DFT results

CoCu2Sn4 (space group C2/m) by r2SCAN → ⟨dNN⟩ (Co site, 8-fold coordination) 2.614 Å